First-principles data

With scalar-relativistic r2SCAN, we obtain for a neutral N atom interacting with a neutral K atom in vacuum (lowest-lying state found, unrestricted orbitals) an expectation value of S² at a separation of 0.1 Å of 2.00, an expectation value of S² at a separation of 0.125 Å of 2.00, an expectation value of S² at a separation of 0.15 Å of 2.00, an expectation value of S² at a separation of 0.2 Å of 2.00, an expectation value of S² at a separation of 0.25 Å of 2.00 and an expectation value of S² at a separation of 0.3 Å of 2.00.
With scalar-relativistic r2SCAN, we obtain for a neutral Ta atom interacting with a neutral Ir atom in vacuum (lowest-lying state found, unrestricted orbitals) an expectation value of S² at a separation of 1 Å of 2.09, an expectation value of S² at a separation of 1.1 Å of 2.03, an expectation value of S² at a separation of 1.2 Å of 2.01, an expectation value of S² at a separation of 1.3 Å of 2.01, an expectation value of S² at a separation of 1.4 Å of 0.76 and an expectation value of S² at a separation of 1.5 Å of 0.78.
Calculations on an isolated pair of neutral Cl and Ge atoms (lowest electronic state found, spin-unrestricted) with scalar-relativistic r2SCAN yield an expectation value of S² at a separation of 0.5 Å of 3.76, an expectation value of S² at a separation of 0.6 Å of 0.78, an expectation value of S² at a separation of 0.7 Å of 0.76, an expectation value of S² at a separation of 0.8 Å of 0.76, an expectation value of S² at a separation of 0.9 Å of 0.76 and an expectation value of S² at a separation of 1 Å of 0.76.
Calculations on a neutral Mg atom interacting with a neutral Al atom in vacuum (lowest-lying state found, unrestricted orbitals) with scalar-relativistic r2SCAN yield an expectation value of S² at a separation of 0.1 Å of 0.75, an expectation value of S² at a separation of 0.125 Å of 0.75, an expectation value of S² at a separation of 0.15 Å of 0.75, an expectation value of S² at a separation of 0.2 Å of 0.75, an expectation value of S² at a separation of 0.25 Å of 0.76 and an expectation value of S² at a separation of 0.3 Å of 0.76.
With scalar-relativistic r2SCAN, we obtain for an isolated pair of neutral Ar and V atoms (lowest electronic state found, spin-unrestricted) an expectation value of S² at a separation of 0.2 Å of 0.78, an expectation value of S² at a separation of 0.25 Å of 3.75, an expectation value of S² at a separation of 0.3 Å of 0.78, an expectation value of S² at a separation of 0.35 Å of 3.75, an expectation value of S² at a separation of 0.4 Å of 3.75 and an expectation value of S² at a separation of 0.45 Å of 0.75.
With scalar-relativistic r2SCAN, we obtain for a neutral H atom interacting with a neutral Na atom in vacuum (lowest-lying state found, unrestricted orbitals) an expectation value of S² at a separation of 0.6 Å of 0.00, an expectation value of S² at a separation of 0.7 Å of 0.00, an expectation value of S² at a separation of 0.8 Å of 0.00, an expectation value of S² at a separation of 0.9 Å of 0.00, an expectation value of S² at a separation of 1 Å of 0.00 and an expectation value of S² at a separation of 1.1 Å of 0.00.
With scalar-relativistic r2SCAN, we obtain for a neutral Cr atom interacting with a neutral Mn atom in vacuum (lowest-lying state found, unrestricted orbitals) an expectation value of S² at a separation of 0.5 Å of 0.77, an expectation value of S² at a separation of 0.6 Å of 0.76, an expectation value of S² at a separation of 0.7 Å of 0.76, an expectation value of S² at a separation of 0.8 Å of 0.76, an expectation value of S² at a separation of 0.9 Å of 0.76 and an expectation value of S² at a separation of 1 Å of 0.76.
Calculations on an isolated pair of neutral Kr and Bi atoms (lowest electronic state found, spin-unrestricted) with scalar-relativistic r2SCAN yield an expectation value of S² at a separation of 0.35 Å of 3.76, an expectation value of S² at a separation of 0.4 Å of 0.78, an expectation value of S² at a separation of 0.45 Å of 8.76, an expectation value of S² at a separation of 0.5 Å of 8.76, an expectation value of S² at a separation of 0.6 Å of 8.76 and an expectation value of S² at a separation of 0.7 Å of 0.78.
With scalar-relativistic r2SCAN, we obtain for a neutral Co atom interacting with a neutral Ba atom in vacuum (lowest-lying state found, unrestricted orbitals) an expectation value of S² at a separation of 0.3 Å of 3.76, an expectation value of S² at a separation of 0.35 Å of 0.75, an expectation value of S² at a separation of 0.4 Å of 0.75, an expectation value of S² at a separation of 0.45 Å of 1.75, an expectation value of S² at a separation of 0.5 Å of 3.76 and an expectation value of S² at a separation of 0.6 Å of 0.75.
With scalar-relativistic r2SCAN, we obtain for a neutral Cd atom interacting with a neutral Hg atom in vacuum (lowest-lying state found, unrestricted orbitals) an expectation value of S² at a separation of 1.5 Å of 2.01, an expectation value of S² at a separation of 1.6 Å of 0.00, an expectation value of S² at a separation of 1.8 Å of 0.00, an expectation value of S² at a separation of 2 Å of 0.00, an expectation value of S² at a separation of 2.2 Å of 0.00 and an expectation value of S² at a separation of 2.4 Å of 0.00.
Calculations on a neutral Ne atom interacting with a neutral Te atom in vacuum (lowest-lying state found, unrestricted orbitals) with scalar-relativistic r2SCAN yield an expectation value of S² at a separation of 3 Å of 2.01 and an expectation value of S² at a separation of 3.25 Å of 2.01.
Calculations on a neutral Kr atom interacting with a neutral Ag atom in vacuum (lowest-lying state found, unrestricted orbitals) with scalar-relativistic r2SCAN yield an expectation value of S² at a separation of 0.7 Å of 0.75, an expectation value of S² at a separation of 0.8 Å of 0.76, an expectation value of S² at a separation of 0.9 Å of 0.75, an expectation value of S² at a separation of 1 Å of 0.75, an expectation value of S² at a separation of 1.1 Å of 0.75 and an expectation value of S² at a separation of 1.2 Å of 0.75.
Calculations on a neutral Be atom interacting with a neutral Hf atom in vacuum (lowest-lying state found, unrestricted orbitals) with scalar-relativistic r2SCAN yield an expectation value of S² at a separation of 0.45 Å of 0.00, an expectation value of S² at a separation of 0.5 Å of 0.00, an expectation value of S² at a separation of 0.6 Å of 0.00, an expectation value of S² at a separation of 0.7 Å of 0.00, an expectation value of S² at a separation of 0.8 Å of 0.00 and an expectation value of S² at a separation of 0.9 Å of 0.00.
Calculations on a neutral K atom interacting with a neutral Fe atom in vacuum (lowest-lying state found, unrestricted orbitals) with scalar-relativistic r2SCAN yield an expectation value of S² at a separation of 0.2 Å of 0.75, an expectation value of S² at a separation of 0.25 Å of 0.75, an expectation value of S² at a separation of 0.3 Å of 0.76, an expectation value of S² at a separation of 0.35 Å of 0.76, an expectation value of S² at a separation of 0.4 Å of 0.76 and an expectation value of S² at a separation of 0.45 Å of 0.76.
With scalar-relativistic r2SCAN, we obtain for an isolated pair of neutral He and Ba atoms (lowest electronic state found, spin-unrestricted) an expectation value of S² at a separation of 0.1 Å of 2.50, an expectation value of S² at a separation of 0.125 Å of 0.00, an expectation value of S² at a separation of 0.15 Å of 0.00, an expectation value of S² at a separation of 0.2 Å of 2.00, an expectation value of S² at a separation of 0.25 Å of 2.00 and an expectation value of S² at a separation of 0.3 Å of 2.00.
With scalar-relativistic r2SCAN, we obtain for a neutral Be atom interacting with a neutral I atom in vacuum (lowest-lying state found, unrestricted orbitals) an expectation value of S² at a separation of 1.6 Å of 0.75, an expectation value of S² at a separation of 1.8 Å of 0.75 and an expectation value of S² at a separation of 2 Å of 0.75.